A neutral Tl vacancy in Na2AgTlF6 in R3 (40-atom cell) was studied in GW (G0W0@r²SCAN), where its calculated largest energy gap near the Fermi level equals 3.534 eV and its calculated energy gap between occupied and unoccupied states equals 3.534 eV.

A (11-20) slab of NiCoMo2Si2 in R3m (3.9 Å film) was studied in DFT-HSE06, where its calculated bandgap equals 0.00 eV.

VSe2H in R3m was studied in PET-OMAD-S+D3(BJ) (machine-learned potential) (remark: without LO-TO splitting), where its highest phonon wavenumber at q = 0 (without LO–TO splitting) equals 1231 cm⁻¹.

Na substituting for Si (next to 4 Hf and 4 Si) in HfSi2 in C2/c (1 in 20) was studied in r²SCAN+SOC, where its DOS near E_F (about ±0.4 eV) equals 0.226 states/eV per atom.

Within PBEsol+DMFT, the point defect Hg_Zn (next to 12 Zn) in Zn7V in Fm-3m (1 in 28) is found to have a maximum long-time d-shell magnetic moment in the paramagnetic phase of 2.019 μB and an instantaneous d-shell moment (maximum over sites) of 2.761 μB.

Within HISS, a (101) slab of Fe2BaSi2 in I4/mmm (7.6 Å film) is found to have a workfunction of 3.37 eV.

A (100) slab of Al2Au3 in Pnma (6.0 Å film) was studied in BLYP, where its DOS near E_F (about ±0.2 eV) equals 0.362 states/eV per atom.

Within DFT-PBEsol, a slab model of the (0001) surface of In3Au2 (about 13 Å thick, with Pd for the outermost In) is found to have a mean nearest-neighbor separation of 2.658 angstrom, a distance between the outermost atomic planes of 9.528 angstrom and a distance from a substituent to the closest unsubstituted atom of the slab of 2.638 angstrom.